Simulation summary

According to RPBE//rev-vdW-DF2, the reaction SiCH3* → CH3* + Si* on Mo(110) precovered with 12.5 C per nm² (1.12 nm² cell) (remark: the surface itself rearranges; the layer rearranges into a lower form than its reference; the layer has a lower arrangement that the search missed; the barrier may be too high, as the path starts above the reactants' lowest state; counts from the reactant's rearranged layer; the top may be too high, as its layer is in a higher form than the reactant's; may include a further rebuilding of the surface; the barrier may be too low, as DFT didn't follow the whole path) has an Ea from the adsorbed reactant of 2.12 eV. At the RPBE//rev-vdW-DF2 level, Ta(NH3)Cl2* → Ta(NH2)Cl2* + H* on the N-terminated ε-TaN(10-11) surface shows an Ea from the adsorbed reactant of 0.84 eV. At the optB88-vdW//rev-vdW-DF2 level, the reaction cyclo[CCHCHCHCHCH]* → CHCHCHCHCHC* on Si-terminated C49-TiSi2(021) (axes a < c < b) (remark: the same calculation in rev-vdW-DF2 missed its lab check) shows an Ea from the adsorbed reactant of 1.26 eV. At the optB88-vdW//rev-vdW-DF2 level, CCHCHCHC* → CHCHCHC* + C* on O-precovered Ru(0001) (9.8 O/nm²) (surface cell area 1.02 nm²) (remark: the same calculation in rev-vdW-DF2 missed its lab check on clean surfaces' barriers; the barrier may be too low, as DFT didn't follow the whole path) shows an Ea from the adsorbed reactant of 2.77 eV, a reverse reaction barrier with respect to separately adsorbed products of 1.06 eV and a transition-state energy relative to that on the clean surface, both referenced to the gas phase of 2.70 eV. According to RPBE//rev-vdW-DF2, the decomposition of adsorbed MoO2Cl2 to adsorbed MoOCl2 and adsorbed O on the silicon-terminated (10-11) face of hexagonal MoSi2 (remark: the barrier may be too low, as DFT didn't follow the whole path) has an Ea from the adsorbed reactant of 1.02 eV and a transition-state level on the energy profile, with the gas-phase reactant as zero of -0.55 eV. At the RPBE//rev-vdW-DF2 level, the reaction CHCHCHCHCHO* → CHCHCHCHCO* + H* on Rh(111) shows an Ea from the adsorbed reactant of 0.35 eV. At the optB88-vdW//rev-vdW-DF2 level, the decomposition of chemisorbed or physisorbed NH3 to surface-bound NH2 and H on Al/Ni-terminated NiAl(110) (remark: the same calculation in rev-vdW-DF2 missed its lab check) shows an Ea from the adsorbed reactant of 1.14 eV and a transition-state level on the energy profile, with the gas-phase reactant as zero of 0.25 eV. According to RPBE//rev-vdW-DF2, O2* → 2 O* on CH2CHCH2-precovered Ir(111) (1.9 CH2CHCH2/nm²) (surface cell area 1.03 nm²) has an Ea from the adsorbed reactant of 0.11 eV, a reverse reaction barrier with respect to separately adsorbed products of 2.12 eV and a transition-state energy relative to that on the clean surface, both referenced to the gas phase of -0.07 eV. According to r2SCAN+rVV10//rev-vdW-DF2, CH3C(CH2)NCHC* → CH2C(CH2)NCHC* + H* on the Si-terminated NiSi2(111) surface (remark: the same calculation in rev-vdW-DF2 missed its lab check) has an Ea from the adsorbed reactant of 0.65 eV. At the RPBE//rev-vdW-DF2 level, the reaction CNH2* → CNH* + H* on Si-terminated NbSi2(10-12) (remark: the surface itself rearranges) shows an Ea from the adsorbed reactant of 1.02 eV. According to r2SCAN+rVV10//rev-vdW-DF2, SiF2N(CH3)2(ads) → N(CH3)2(ads) + SiF2(ads) on mixed-terminated (Ni/Si) NiSi(111) (remark: the same calculation in rev-vdW-DF2 missed its lab check) has an Ea from the adsorbed reactant of 0.89 eV. At the RPBE//rev-vdW-DF2 level, the reaction SiCl3N(C(CH3)(NCH(CH3)2))(CH(CH3)2)* → iPr-amd* + SiCl3* on Si-terminated CoSi2(111) (iPr-amd: N,N'-diisopropylacetamidinate) (remark: a lower, chelated state may have been missed; a lower path, on which other bonds change too, may exist; the reactant is unbound in this method, so this means little) shows an Ea from the adsorbed reactant of 3.00 eV.